Calculated properties

Calculations on ilmenite-type zinc metagermanate in No. 148 (uniaxial [1-100] strain of -1%) with rigid-ion Morse (force field) yield an energy relative to the unstrained structure of 0.960 meV/atom and a uniaxial stress (tension positive) of -3.169 GPa.
Calculations on ZrSnGe4Si2O16 in Cm (-2.4% uniaxial strain along [001], other dimensions held) with SevenNet-0 (machine-learned potential) yield an energy relative to the unstrained structure of 7.536 meV/atom and a uniaxial stress (tension positive) of -10.26 GPa.
Calculations on ordered PbTe0.5S0.5 in No. 166 (+1.5% (0001) biaxial strain) with PBE yield an energy relative to the unstrained structure of 2.844 meV/atom and an avg. in-plane stress (+ = tension) of 0.976 GPa.
With PBE, we obtain for the barium yttrium copper oxide Ba2YCu3O8 in No. 123 (-3% biaxial (001) strain at constant perpendicular cell length) an energy relative to the unstrained structure of 27.47 meV/atom and an avg. in-plane stress (+ = tension) of -12.55 GPa.
With PET-OMat-S (machine-learned potential), we obtain for ordered Ge1.5Si1.5N4 in No. 146 (-2.4% biaxial (10-10) strain at constant perpendicular cell length) an energy relative to the unstrained structure of 21.27 meV/atom and an avg. in-plane stress (+ = tension) of -13.93 GPa.
With EDIP (force field), we obtain for 21R-silicon carbide (+3.6% (0001) biaxial strain) an energy relative to the unstrained structure of 40.45 meV/atom and an avg. in-plane stress (+ = tension) of 16.60 GPa.
Calculations on ordered Ge0.5Si0.5C in No. 187 (+0.75% (0001) biaxial strain) with r2SCAN+rVV10 yield an energy relative to the unstrained structure of 3.428 meV/atom and an avg. in-plane stress (+ = tension) of 4.861 GPa.
With PBE, we obtain for ordered SnS0.5Te0.5 in No. 8 (uniaxial [100] strain of -2%) (remark: doubtful) an energy relative to the unstrained structure of 2.886 meV/atom and a uniaxial stress (tension positive) of -0.006 GPa.